Computed values

Formula & Symmetry & Case & Functional & Remark & Energy of formation [eV] \\
\hline
TaS$_{2}$ (tantalum disulfide) & - & neutral S-on-Ta antisite defect in a sheet, 36-atom supercell, S-rich conditions & optB88-vdW & doubtful: it includes the strain energy of another functional's geometry & 0.62 \\
Pt4S4Se3Te & P1 & neutral S-on-Se antisite (site 3 of 3), 24-atom cell, from the pure elements & rev-vdW-DF2 & - & -0.10 \\
CaZn$_{5}$O$_{6}$ & P3m1 & neutral Zn vacancy (site 3 of 5), 36-atom cell, chemical potentials of the pure elements & PBEsol+D3(BJ) & doubtful: it includes the strain energy of another functional's geometry & 6.37 \\
In$_{4}$PAs$_{3}$ & Cmm2 & neutral P vacancy, 32-atom cell, chemical potentials of the pure elements & PET-OMAD-S (machine-learned potential) & - & 2.18 \\
TiWSi$_{4}$ & F222 & neutral W vacancy, 36-atom cell, chemical potentials of the pure elements & DFT (PBEsol) & - & 2.65 \\
WMoS$_{2}$Se$_{2}$ & P3m1 & neutral Se vacancy (site 4 of 4), 36-atom cell, chemical potentials of the pure elements & PET-OMat-S (machine-learned potential) & doubtful: it includes the strain energy of another functional's geometry & 2.39 \\
RbKTiCl$_{6}$ & F$\bar{4}$3m & neutral native Rb interstitial, 36-atom cell, chemical potentials of the pure elements & SevenNet-l3i5 (machine-learned potential) & - & -1.61 \\
ThRhAl & P31m & neutral Rh vacancy (next to 6 Al and 3 Th), 27-atom cell, chemical potentials of the pure elements & PET-MAD-S 1.6 (machine-learned potential) & - & 3.30 \\
Sc$_{3}$InAl$_{2}$N$_{6}$ & P4mm & neutral Al-on-In antisite defect, 48-atom cell, chemical potentials of the pure elements & DFT (PBE) & - & -3.15 \\
CaPd2Si2 & I4/mmm & neutral Pd vacancy, 25-atom cell, from the pure elements & DFT (PBE) & doubtful: it includes the strain energy of another functional's geometry & 1.89 \\
KBe$_{2}$BO$_{3}$F$_{2}$ & R32 & neutral K vacancy, 36-atom cell, chemical potentials of the pure elements & DFT (PBEsol) & - & 6.44 \\
TiNb$_{2}$Mo$_{4}$ & Cm & neutral Ti vacancy, 28-atom cell, chemical potentials of the pure elements & PET-MAD-S 1.6 (machine-learned potential) & - & 2.83 \\
HgZnS$_{2}$ & P3m1 & neutral Zn-on-Hg antisite defect, 36-atom cell, chemical potentials of the pure elements & DFT (PBEsol) & doubtful: it includes the strain energy of another functional's geometry & -1.28 \\
FePtPd$_{2}$Ni$_{4}$ & Pmm2 & neutral Ni vacancy (site 4 of 4), -0.5% biaxial strain in the (010) plane ({100} in the parent tetragonal cell), 32-atom supercell, referenced to the pure elements & r2SCAN meta-GGA & doubtful: it includes the strain energy of another functional's geometry & 1.32 \\
NbPO5 & P4/nmm & neutral Nb vacancy, 28-atom cell, from the pure elements & WC & doubtful: it includes the strain energy of another functional's geometry & 18.50 \\
Ti2Ta2NbVC6 & Amm2 & neutral C vacancy (site 3 of 6), 24-atom cell, from the pure elements & r2SCAN meta-GGA & - & 0.71 \\
Sn$_{3}$ZnO$_{4}$ & Pmm2 & neutral Zn-on-Sn antisite defect (site 2 of 2), 32-atom cell, chemical potentials of the pure elements & r2SCAN+D3(BJ)-ATM & doubtful: it includes the strain energy of another functional's geometry & 0.50 \\
TaNbO$_{5}$ & Pm & neutral Ta vacancy, 28-atom cell, chemical potentials of the pure elements & PET-OMat-S (machine-learned potential) & - & 16.80 \\
Y$_{2}$ScGaN$_{4}$ & R3m & neutral O interstitial defect, 32-atom cell, chemical potentials of the pure elements & DFT (PBEsol) & - & -0.16 \\
MoVSTe$_{3}$ & P3m1 & neutral Te vacancy (site 2 of 3), 24-atom cell, chemical potentials of the pure elements & PBE+D3(BJ) & - & 1.36 \\
NbTe4W & - & Vac_Te (q = 0) defect (next to 1 Nb and 2 W) in a sheet, relative to the pure elements, supercell of 36 atoms & r2SCAN meta-GGA & - & 2.33 \\
ilmenite-type lithium metaarsenate & R$\bar{3}$ & neutral Li vacancy, 40-atom cell, chemical potentials of the pure elements & DFT-LDA & - & 6.06 \\
NaH (sodium hydride) & I4/mmm & neutral native H interstitial, 32-atom supercell at +0.5% equibiaxial strain parallel to (001), H-rich growth conditions & PBE+D4 & doubtful: it includes the strain energy of another functional's geometry & 1.99 \\
Mo4SSe7 & P3m1 & neutral Mo vacancy (site 2 of 4), 36-atom cell, from the pure elements & DFT-LDA & doubtful: it includes the strain energy of another functional's geometry & 5.49 \\